Calculated properties

crystal  system  functional  mean Bader charge of the Al bonded to it (before the kick) [e]  mean Bader charge of the O bonded to it (before the kick) [e]
O/Al(111) at a coverage of 3.6 atoms/nm²  recoil ejection of AlO from the surface, kick along the outward normal to the group AlO as a whole with ligands that it shared with its neighbours, which has 6 Al-Al, 1 Al-O and 2 O-Al bonds to the surface and whose Al lies 0.61 Å below the highest atom, 0.83 nm² cell at 0 K  r²SCAN  0.36  -1.74